DFT results

At the PBEsol (partly with r2SCAN force constants) + T-matrix and Boltzmann transport level, N on Sb's site in AlSb (F-43m) (neutral) (remark: the same calculation in r2SCAN missed its lab check) shows a κ_lat(300 K) at a defect concentration of 1×10¹⁷ cm⁻³ of 40.7 W/mK, a lattice thermal conductivity at 300 K for a defect concentration of 1 × 10¹⁸ cm⁻³ of 40.0 W/mK, a phonon thermal conductivity at 300 K and a defect density of 1 × 10¹⁹ cm⁻³ of 35.5 W/mK, a κ_latt(300 K) at a defect concentration of 1×10²⁰ cm⁻³ of 21.5 W/mK and a κ_lat(300 K) at a defect concentration of 1×10²¹ cm⁻³ of 8.62 W/mK.
According to r2SCAN + T-matrix and Boltzmann transport, a palladium-for-gallium substitution (Pd_Ga) in zinc-blende GaAs (F-43m) (-1 charge state, 1 × 10²⁰ defects per cm³, excluding phonon scattering by free carriers) (remark: this method missed its lab check on dopants that give free carriers; rough, as its electronic state depends on the k-points; rough, as an atom is too loosely held to be harmonic; sensitive to a small gap between the defect's levels) has a κL (300 K, defect mass perturbation only) of 37.9 W/mK.
According to PBEsol (partly with r2SCAN force constants) + T-matrix and Boltzmann transport, a gallium-for-zinc substitution (Ga_Zn) in wurtzite ZnO (+1 charge state, 1 × 10²⁰ defects per cm³, excluding phonon scattering by free carriers) (remark: the same calculation in r2SCAN missed its lab check on dopants that give free carriers; the defect's scattering is probably a little low) has an in-plane (⊥ c) lattice thermal conductivity at 300 K of 41.5 W/mK and a c-axis lattice thermal conductivity κL at 300 K of 45.1 W/mK.
At the r2SCAN + T-matrix and Boltzmann transport level, interstitial H in zinc-blende GaP (F-43m) (charge -1, no free-carrier scattering, 1e20 defects/cm³) (remark: this method missed its lab check on dopants that give free carriers; the defect's scattering is probably a little low; may not be converged in the phonon mesh) shows a LTC at 300 K with the defect modelled as massless and altering only the interatomic force constants of 38.2 W/mK.
According to PBEsol (partly with r2SCAN force constants) + T-matrix and Boltzmann transport, substitutional selenium (Se_C) in cubic C (Fd-3m) (+2 charge state, 1 × 10²⁰ defects per cm³, excluding phonon scattering by free carriers) (remark: the same calculation in r2SCAN missed its lab check on dopants that give free carriers; from a small supercell, whose images affect the defect strongly) has a κL (300 K, defect mass perturbation only) of 591 W/mK and a lattice thermal conductivity κL at 300 K including only the force-constant perturbation of the defect of 1270 W/mK.
According to r2SCAN + T-matrix and Boltzmann transport, a carbon-for-oxygen substitution (C_O) in β-Ga2O3 (3-coordinated O site next to two Ga_tet, uncharged, C off-site in the optimized geometry, [defect] = 1x10^20 cm^-3, orientational average) (remark: this method missed its lab check) has a lattice contribution to thermal conductivity at 300 K including boundary scattering with Lb = 20 nm of 5.45 W/mK, a lattice contribution to thermal conductivity at 300 K including boundary scattering with Lb = 100 nm of 8.83 W/mK and a lattice contribution to thermal conductivity at 300 K including boundary scattering with Lb = 1000 nm of 13.6 W/mK.
At the HSE06 (partly with r2SCAN force constants) + T-matrix and Boltzmann transport level, an antimony-for-indium substitution (Sb_In) in wurtzite InN (direction-averaged, q = +2, n_def = 1e20 cm⁻³, carrier-phonon scattering not included) (remark: the same calculation in r2SCAN missed its lab check on dopants that give free carriers; the defect's scattering is probably a little low) shows a lattice contribution to thermal conductivity at 300 K including boundary scattering with Lb = 20 nm of 11.2 W/mK, a lattice contribution to thermal conductivity at 300 K including boundary scattering with Lb = 100 nm of 27.1 W/mK and a lattice contribution to thermal conductivity at 300 K including boundary scattering with Lb = 1000 nm of 54.8 W/mK.
According to HSE06 (partly with r2SCAN force constants) + T-matrix and Boltzmann transport, a zirconium-for-boron substitution (Zr_B) in cubic BAs (charge state +1, off-center Zr, free-carrier scattering neglected, defect concentration 1×10²⁰ cm⁻³) (remark: the same calculation in r2SCAN missed its lab check on dopants that give free carriers; from a small supercell, whose images affect the defect strongly) has a lattice contribution to thermal conductivity at 300 K including boundary scattering with Lb = 20 nm of 15.5 W/mK, a lattice contribution to thermal conductivity at 300 K including boundary scattering with Lb = 100 nm of 32.3 W/mK and a lattice contribution to thermal conductivity at 300 K including boundary scattering with Lb = 1000 nm of 52.4 W/mK.
At the PBEsol (partly with r2SCAN force constants) + T-matrix and Boltzmann transport level, a strontium-for-silicon substitution (Sr_Si) in 3C-SiC (F-43m) (defect charge +2, spin moment 2 μB, phonon-electron scattering not included) (remark: the same calculation in r2SCAN missed its lab check on dopants that give free carriers; the defect's scattering is probably a little low; leaves out scattering by the defect's spin or reorientation; may not be converged in the phonon mesh; from a small supercell, whose images affect the defect strongly) shows a κ_lat(300 K) at a defect concentration of 1×10¹⁷ cm⁻³ of 473 W/mK, a lattice thermal conductivity at 300 K for a defect concentration of 1 × 10¹⁸ cm⁻³ of 438 W/mK, a phonon thermal conductivity at 300 K and a defect density of 1 × 10¹⁹ cm⁻³ of 317 W/mK and a κ_latt(300 K) at a defect concentration of 1×10²⁰ cm⁻³ of 122 W/mK.
At the PBEsol (partly with r2SCAN force constants) + T-matrix and Boltzmann transport level, Si on Ge's site in rutile GeO2 (P42/mnm) (neutral, 1e20 defects/cm³, averaged over directions) (remark: the same calculation in r2SCAN missed its lab check) shows a lattice contribution to thermal conductivity at 300 K including boundary scattering with Lb = 20 nm of 13.0 W/mK, a lattice contribution to thermal conductivity at 300 K including boundary scattering with Lb = 100 nm of 23.0 W/mK and a lattice contribution to thermal conductivity at 300 K including boundary scattering with Lb = 1000 nm of 34.5 W/mK.
According to HSE06 (partly with r2SCAN force constants) + T-matrix and Boltzmann transport, F on Si's site in diamond cubic Si (Fd-3m) (neutral, 1 unpaired electron, F relaxed off the site, like an interstitial beside a vacancy, 1e20 defects/cm³) (remark: the same calculation in r2SCAN missed its lab check; leaves out scattering by the defect's spin or reorientation; rough, as its spin state depends on the k-points; rough, as an atom is too loosely held to be harmonic) has a κL (300 K, defect mass perturbation only) of 166 W/mK and a lattice thermal conductivity κL at 300 K including only the force-constant perturbation of the defect of 50.3 W/mK.
At the r2SCAN + T-matrix and Boltzmann transport level, fluorine in an interstitial position (F_i) in cubic In2O3 (-1 charge state, 1 × 10²⁰ defects per cm³, excluding phonon scattering by free carriers) (remark: this method missed its lab check on dopants that give free carriers; the defect's scattering is probably a little low) shows a LTC at 300 K with the defect modelled as massless and altering only the interatomic force constants of 12.6 W/mK.
According to HSE06 (partly with r2SCAN force constants) + T-matrix and Boltzmann transport, a hydrogen-for-oxygen substitution (H_O) in rhombohedral ZnInGaO4 (zinc indium gallium oxide) (R3m) (1 × 10²⁰ cm⁻³ defects of charge +1 on oxygen sites surrounded by 1 Ga and 3 Zn, ordered structural model, phonon scattering by carriers ignored, mean over crystal directions) (remark: the same calculation in r2SCAN missed its lab check on dopants that give free carriers; the defect's scattering is probably a little low; the real, disordered material conducts heat much less well) has a lattice contribution to thermal conductivity at 300 K including boundary scattering with Lb = 20 nm of 5.05 W/mK, a lattice contribution to thermal conductivity at 300 K including boundary scattering with Lb = 100 nm of 8.43 W/mK and a lattice contribution to thermal conductivity at 300 K including boundary scattering with Lb = 1000 nm of 14.3 W/mK.
According to HSE06 (partly with r2SCAN force constants) + T-matrix and Boltzmann transport, a phosphorus-for-magnesium substitution (P_Mg) in cubic MgO (magnesium oxide) (Fm-3m) (defect charge +3, carrier-phonon scattering not included) (remark: the same calculation in r2SCAN missed its lab check on dopants that give free carriers; the defect's scattering is probably a little low) has a κ_lat(300 K) at a defect concentration of 1×10¹⁷ cm⁻³ of 54.8 W/mK, a lattice thermal conductivity at 300 K for a defect concentration of 1 × 10¹⁸ cm⁻³ of 54.7 W/mK, a phonon thermal conductivity at 300 K and a defect density of 1 × 10¹⁹ cm⁻³ of 53.0 W/mK, a κ_latt(300 K) at a defect concentration of 1×10²⁰ cm⁻³ of 43.2 W/mK and a κ_lat(300 K) at a defect concentration of 1×10²¹ cm⁻³ of 24.9 W/mK.
At the HSE06 (partly with r2SCAN force constants) + T-matrix and Boltzmann transport level, a tin-for-aluminum substitution (Sn_Al) in alpha-Al2O3 (R-3c) (direction-averaged, q = +1, n_def = 1e20 cm⁻³, carrier-phonon scattering not included) (remark: the same calculation in r2SCAN missed its lab check on dopants that give free carriers; the defect's scattering is probably a little low) shows a lattice contribution to thermal conductivity at 300 K including boundary scattering with Lb = 20 nm of 10.8 W/mK, a lattice contribution to thermal conductivity at 300 K including boundary scattering with Lb = 100 nm of 16.5 W/mK and a lattice contribution to thermal conductivity at 300 K including boundary scattering with Lb = 1000 nm of 23.4 W/mK.
At the r2SCAN + T-matrix and Boltzmann transport level, a hydrogen-for-nitrogen substitution (H_N) in c-BN (net charge +1, 1 unpaired e⁻, 1E20 defects/cc, free-carrier scattering omitted) (remark: this method missed its lab check on dopants that give free carriers; the defect's scattering is probably a little low; leaves out scattering by the defect's spin or reorientation) shows a lattice thermal conductivity κL at 300 K including only the force-constant perturbation of the defect of 263 W/mK.
At the PBEsol (partly with r2SCAN force constants) + T-matrix and Boltzmann transport level, Hf on Ga's site in wurtzite GaN (P63mc) (charge +1, no free-carrier scattering, 1e20 defects/cm³) (remark: the same calculation in r2SCAN missed its lab check on dopants that give free carriers; the defect's scattering is probably a little low; from a small supercell, whose images affect the defect strongly) shows an in-plane (⊥ c) lattice thermal conductivity at 300 K of 102 W/mK and a c-axis lattice thermal conductivity κL at 300 K of 97.3 W/mK.
According to HSE06 (partly with r2SCAN force constants) + T-matrix and Boltzmann transport, a platinum-for-aluminum substitution (Pt_Al) in wurtzite AlN (P6_3mc) (neutral defect with 3 unpaired electrons, directionally averaged) (remark: the same calculation in r2SCAN missed its lab check; leaves out scattering by the defect's spin or reorientation) has a κ_lat(300 K) at a defect concentration of 1×10¹⁷ cm⁻³ of 336 W/mK, a lattice thermal conductivity at 300 K for a defect concentration of 1 × 10¹⁸ cm⁻³ of 318 W/mK, a phonon thermal conductivity at 300 K and a defect density of 1 × 10¹⁹ cm⁻³ of 257 W/mK, a κ_latt(300 K) at a defect concentration of 1×10²⁰ cm⁻³ of 122 W/mK and a κ_lat(300 K) at a defect concentration of 1×10²¹ cm⁻³ of 28.7 W/mK.
At the HSE06 (partly with r2SCAN force constants) + T-matrix and Boltzmann transport level, a gadolinium-for-indium substitution (Gd_In) in cubic InP (F-43m) (N_defect = 1E+20 cm-3, zero defect charge) (remark: the same calculation in r2SCAN missed its lab check) shows a κL (300 K, defect mass perturbation only) of 48.4 W/mK and a lattice thermal conductivity κL at 300 K including only the force-constant perturbation of the defect of 29.3 W/mK.
According to r2SCAN + T-matrix and Boltzmann transport, B on Zn's site in zinc-blende ZnSe (F-43m) (charge +1, no free-carrier scattering) (remark: this method missed its lab check on dopants that give free carriers; the defect's scattering is probably a little low) has a κ_lat(300 K) at a defect concentration of 1×10¹⁷ cm⁻³ of 18.2 W/mK, a lattice thermal conductivity at 300 K for a defect concentration of 1 × 10¹⁸ cm⁻³ of 18.1 W/mK, a phonon thermal conductivity at 300 K and a defect density of 1 × 10¹⁹ cm⁻³ of 17.5 W/mK, a κ_latt(300 K) at a defect concentration of 1×10²⁰ cm⁻³ of 14.3 W/mK and a κ_lat(300 K) at a defect concentration of 1×10²¹ cm⁻³ of 7.92 W/mK.
According to PBEsol (partly with r2SCAN force constants) + T-matrix and Boltzmann transport, a boron-for-aluminum substitution (B_Al) in zinc-blende AlAs (N_defect = 1E+20 cm-3, zero defect charge) (remark: the same calculation in r2SCAN missed its lab check) has a κL (300 K, defect mass perturbation only) of 66.1 W/mK and a lattice thermal conductivity κL at 300 K including only the force-constant perturbation of the defect of 46.3 W/mK.
According to r2SCAN + T-matrix and Boltzmann transport, a zinc-for-tin substitution (Zn_Sn) in rutile SnO2 (P4_2/mnm) (-2 charge state, 1 × 10²⁰ defects per cm³, excluding phonon scattering by free carriers) (remark: this method missed its lab check on dopants that give free carriers; the defect's scattering is probably a little low; the change in the bonds probably reaches beyond the atoms calculated) has an in-plane (⊥ c) lattice thermal conductivity at 300 K of 34.4 W/mK and a c-axis lattice thermal conductivity κL at 300 K of 48.9 W/mK.
According to r2SCAN + T-matrix and Boltzmann transport, a fluorine-for-oxygen substitution (F_O) in wurtzite BeO (P6_3mc) (+1 charge state, 1 × 10²⁰ defects per cm³, excluding phonon scattering by free carriers) (remark: this method missed its lab check on dopants that give free carriers; the defect's scattering is probably a little low) has an in-plane (⊥ c) lattice thermal conductivity at 300 K of 235 W/mK and a c-axis lattice thermal conductivity κL at 300 K of 240 W/mK.
According to PBEsol (partly with r2SCAN force constants) + T-matrix and Boltzmann transport, a lithium-for-silicon substitution (Li_Si) in beta-Si3N4 (defects of charge -3, no scattering by free electrons or holes, mean over crystal directions) (remark: the same calculation in r2SCAN missed its lab check on dopants that give free carriers; the defect's scattering is probably a little low; this method makes the pure crystal's conductivity far too high) has a κ_lat(300 K) at a defect concentration of 1×10¹⁷ cm⁻³ of 163 W/mK, a lattice thermal conductivity at 300 K for a defect concentration of 1 × 10¹⁸ cm⁻³ of 160 W/mK, a phonon thermal conductivity at 300 K and a defect density of 1 × 10¹⁹ cm⁻³ of 142 W/mK, a κ_latt(300 K) at a defect concentration of 1×10²⁰ cm⁻³ of 83.6 W/mK and a κ_lat(300 K) at a defect concentration of 1×10²¹ cm⁻³ of 32.1 W/mK.
At the PBEsol (partly with r2SCAN force constants) + T-matrix and Boltzmann transport level, a hydrogen-for-oxygen substitution (H_O) in baddeleyite-type HfO2 (three-coordinate oxygen site, charge state +1, without electron-phonon scattering, orientationally averaged) (remark: the same calculation in r2SCAN missed its lab check on dopants that give free carriers; the defect's scattering is probably a little low; the host's anharmonic force constants fit less well than usual) shows a κ_lat(300 K) at a defect concentration of 1×10¹⁷ cm⁻³ of 13.1 W/mK, a lattice thermal conductivity at 300 K for a defect concentration of 1 × 10¹⁸ cm⁻³ of 13.1 W/mK, a phonon thermal conductivity at 300 K and a defect density of 1 × 10¹⁹ cm⁻³ of 13.0 W/mK, a κ_latt(300 K) at a defect concentration of 1×10²⁰ cm⁻³ of 12.2 W/mK and a κ_lat(300 K) at a defect concentration of 1×10²¹ cm⁻³ of 8.44 W/mK.
According to r2SCAN + T-matrix and Boltzmann transport, F on O's site in monoclinic ZrO2 (P21/c) (threefold O site, charge +1, no free-carrier scattering, 1e20 defects/cm³, averaged over directions) (remark: this method missed its lab check on dopants that give free carriers; the defect's scattering is probably a little low; the host's anharmonic force constants fit less well than usual) has a lattice contribution to thermal conductivity at 300 K including boundary scattering with Lb = 20 nm of 5.03 W/mK, a lattice contribution to thermal conductivity at 300 K including boundary scattering with Lb = 100 nm of 7.40 W/mK and a lattice contribution to thermal conductivity at 300 K including boundary scattering with Lb = 1000 nm of 9.65 W/mK.